We ran WC on tetragonal VTaSi4 (P4/nmm) (2 + 2 superlattice) and found that its N(E) within ~0.4 eV of EF is 0.371 states/eV per atom.

When monoclinic GaInCdZnAg2 (Pm) (1 + 1 superlattice) is calculated with r2SCAN, the N(E) within ~0.4 eV of EF is 0.293 states/eV per atom.

We ran r2SCAN on trigonal Ru3As2 (P-3m1) and found that its N(E) within ~0.4 eV of EF is 0.665 states/eV per atom.

When hexagonal Ir6NbTa (P-6m2) (1 + 1 superlattice) is calculated with r2SCAN, the N(E) within ~0.4 eV of EF is 0.371 states/eV per atom.

When orthorhombic Pt3Zn3Ta2 (Pmc2_1) (2 + 2 superlattice) is calculated with PBEsol, the N(E) within ~0.4 eV of EF is 0.523 states/eV per atom.

When trigonal WReTe4 (P-3m1) (2 + 2 superlattice) is calculated with HSE06, the N(E) within ~0.4 eV of EF is 0.172 states/eV per atom, the spin polarization around the Fermi energy is 83.62 % and the maximum site-projected spin moment is 1.143 Bohr magnetons.

We ran PBEsol on orthorhombic PtNiNb (Pmmn) (2 + 2 superlattice) and found that its N(E) within ~0.4 eV of EF is 0.683 states/eV per atom.

We ran PBEsol on Fe3Co (Pmmn) (remark: doubtful) and found that its N(E) within ~0.4 eV of EF is 1.381 states/eV per atom, its spin polarization around the Fermi energy is 12.22 % and its maximum site-projected spin moment is 1.129 Bohr magnetons.

When tetragonal AlGa3Ba (I4mm) is calculated with r2SCAN, the N(E) within ~0.4 eV of EF is 0.269 states/eV per atom.

When Zr4In2AlGa (Cmmm) (2 + 2 superlattice) is calculated with HSE06 (remark: doubtful: the k-mesh, or the interpolation on it, may be too coarse), the N(E) within ~0.4 eV of EF is 0.508 states/eV per atom.

When tetragonal CuCoF4 (P-42_1m) (2 + 2 superlattice) is calculated with r2SCAN, the N(E) within ~0.4 eV of EF is 0.366 states/eV per atom, the spin polarization around the Fermi energy is -99.57 % and the maximum site-projected spin moment is 2.857 Bohr magnetons.

We ran LDA on orthorhombic In4Rh2YLa (Amm2) (1 + 1 superlattice) and found that its N(E) within ~0.4 eV of EF is 0.519 states/eV per atom.